Calculated properties

At the r²SCAN level, Mg-substituted ZnO in the rocksalt structure (Mg cation-site fraction 33.3%) (fully relaxed Zn32Mg16O48 supercell, one special quasi-random structure) (remark: not checked against measurements) shows a lattice constant a of 4.247 Å.

According to LDA, anatase TiO2 with 1 Sn for Ti in 8 formula units ((001) film at 0% biaxial strain, space group P-42m, the ideal anatase cell's axes a ≤ b) (remark: not checked against measurements) has a lattice constant a of 3.758 Å, a lattice constant b of 3.758 Å, a lattice constant c of 9.667 Å and a volume per formula unit of 34.13 Å³.

At the PBEsol level, ferroelectric Pca21-phase ZrO2 with uncompensated V_O (6.25% of O sites) (Zr32O60 supercell, zero stress) (remark: not checked against measurements) shows a lattice constant a of 5.253 Å, a lattice constant b of 5.054 Å and a lattice constant c of 5.025 Å.

According to LDA, rutile TiO2 with 1 Y for Ti and 1 F for O in 16 formula units (lowest arrangement found, stress-free, space group Cm, the ideal rutile cell's axes a ≤ b) (remark: not checked against measurements; the rutile cell can't hold a distortion that may lower it) has a lattice constant a of 4.576 Å, a lattice constant b of 4.576 Å, a lattice constant c of 2.956 Å, a volume per formula unit of 30.95 Å³ and a largest deviation of a cell angle from 90° of 0.1 degrees.

At the PBEsol level, vacancy-compensated Y-doped Pca2₁ ZrO2, Y on 6.25% of cation sites and vacancies on 1.56% of O sites ((111) layer biaxially strained by -2%, one Zr30Y2O63 quasirandom cell, no configurational averaging) (remark: not checked against measurements) shows a lattice constant a of 5.215 Å, a lattice constant b of 5.033 Å and a lattice constant c of 5.080 Å.

At the r2SCAN+rVV10 level, wz-BeO with a cation-site Zn concentration of 8.33% (fully relaxed Be44Zn4O48 supercell, one special quasi-random structure) (remark: not checked against measurements) shows a lattice constant a of 2.735 Å and a lattice constant c of 4.435 Å.

According to PBEsol, (Ca, Zr) co-doped layered hexagonal GaN with 8.33% Ca and 8.33% Zr on the cation sites, layers held flat (fully relaxed Ga40Ca4Zr4N48 supercell, one special quasi-random structure) (remark: not checked against measurements) has a lattice constant a of 3.407 Å and a lattice constant c of 4.677 Å.

At the r2SCAN+rVV10 level, a zb-Al0.67Sc0.33N supercell with Be substituted at 6.25% of the cation positions and 2.08% of the N positions emptied to compensate (fully relaxed Al29Sc16Be3N47 supercell, one special quasi-random structure) (remark: not checked against measurements) shows a lattice constant a of 4.508 Å.

According to r²SCAN, Pt5SiSb (P4/mmm) has a lattice constant a of 3.960 Å and a lattice constant c of 7.203 Å.

According to r²SCAN, (Zn, Ta)-codoped AlN in the rocksalt structure (33.3% and 16.7% of cation sites, respectively) (fully relaxed Al24Zn16Ta8N48 supercell, one special quasi-random structure) (remark: not checked against measurements) has a lattice constant a of 4.227 Å.

According to r2SCAN+rVV10, wurtzite-structure Al0.75Sc0.25N with 12.5% cation-site occupancy by silicon and 4.17% charge-compensating metal-site vacancies (fully relaxed Al28Sc12Si6N48 supercell, one special quasi-random structure) (remark: not checked against measurements) has a lattice constant a of 3.223 Å and a lattice constant c of 4.915 Å.

According to r2SCAN+rVV10, a (100)-oriented TiO2/ZrO2 superlattice in the rutile structure (alternating slabs of 3 and 1 cation planes, no applied stress, P2, directions indexed on the ideal rutile cell) (remark: not checked against measurements) has a lattice constant a of 4.654 Å, a lattice constant b of 4.643 Å, a lattice constant c of 3.052 Å, a volume per formula unit of 32.97 Å³ and a largest deviation of a cell angle from 90° of 0.4 degrees.

According to r2SCAN+rVV10, wz-AlN with a cation-site Sc concentration of 37.5% (fully relaxed Al30Sc18N48 supercell, one special quasi-random structure) has a lattice constant a of 3.281 Å and a lattice constant c of 5.001 Å.

At the PBEsol level, vacancy-compensated Lu-doped Pca2₁ Hf0.5Zr0.5O2, Lu on 18.8% of cation sites and vacancies on 4.69% of O sites (fully relaxed Hf13Zr13Lu6O61 supercell, one special quasi-random structure) (remark: not checked against measurements; the polar phase is strongly distorted) shows a lattice constant a of 5.228 Å, a lattice constant b of 5.073 Å and a lattice constant c of 5.113 Å.

At the LDA level, polar Pca2₁ orthorhombic Hf0.25Zr0.75O2 (fully relaxed Zr24Hf8O64 supercell, one special quasi-random structure) shows a lattice constant a of 5.206 Å, a lattice constant b of 5.007 Å and a lattice constant c of 5.022 Å.

According to r²SCAN, wz-GaN with a cation-site In concentration of 8.33% ((0001) layer biaxially strained by +2%, one Ga44In4N48 quasirandom cell, no configurational averaging) (remark: not checked against measurements) has a lattice constant a of 3.279 Å and a lattice constant c of 5.175 Å.